DFT results

YCu2Al5 (Immm); r²SCAN; shear modulus: 66 GPa; Young's modulus: 163 GPa
tetragonal Fe2Co5Ni5 (P4/mmm, No. 123); r²SCAN; shear modulus: 91 GPa; Young's modulus: 238 GPa
YPd4Au7 (P-1); r²SCAN; shear modulus: 35 GPa; Young's modulus: 97 GPa
monoclinic Nb3NiSi3 (C2/m, No. 12); GGA-PBEsol; shear modulus: 104 GPa; Young's modulus: 267 GPa
hexagonal Hf5BSb3 (P63/mcm, No. 193); r²SCAN; shear modulus: 80 GPa; Young's modulus: 200 GPa
orthorhombic TbFeAl (Amm2, No. 38); r²SCAN; shear modulus: 55 GPa; Young's modulus: 133 GPa
tetragonal Pb2BrClF2 (P4mm, No. 99); r²SCAN+rVV10; shear modulus: 21 GPa; Young's modulus: 55 GPa
ScAuGe (P63mc); GGA-PBEsol; shear modulus: 52 GPa; Young's modulus: 135 GPa
tetragonal Zn2SnSe4 (I-4, No. 82); r²SCAN; shear modulus: 23 GPa; Young's modulus: 58 GPa
monoclinic Cu2HgSiTe2Se2 (C2, No. 5); r²SCAN; shear modulus: 25 GPa; Young's modulus: 65 GPa
orthorhombic Zr3InS (Cmcm, No. 63); r²SCAN; shear modulus: 51 GPa; Young's modulus: 134 GPa
monoclinic Ti16GaSi31 (C2, No. 5); r²SCAN; shear modulus: 120 GPa; Young's modulus: 283 GPa
orthorhombic HfZr4N6 (Cmcm, No. 63); GGA-PBEsol; shear modulus: 111 GPa; Young's modulus: 290 GPa
Hf2CS MAX phase; r²SCAN+rVV10; shear modulus: 136 GPa; Young's modulus: 328 GPa
orthorhombic RaGd2O4 (Pnma, No. 62); r²SCAN; shear modulus: 56 GPa; Young's modulus: 145 GPa
trigonal Pt3Bi4S2 (P31m, No. 157); r²SCAN+rVV10; shear modulus: 20 GPa; Young's modulus: 55 GPa